DFT results

We ran PBEsol+DMFT at 600 K with J = 0.72 eV and a fixed double counting on La2FeTiAsN3 (P4/nmm) (j: 0.72, double counting: fixed, bands: pbesol, kelvin: 600) and found that its DMFT magnetic-ion character of the band-edge states (lesser of the two edge values, 0 if there is no gap or a broad band defines it) is 0.00 %.
We ran DFT-r2SCAN on W$_3$MgN$_6$ (R3m, rhombohedral) and found that its total magnetic moment per atom is 0.0 μ_B/atom.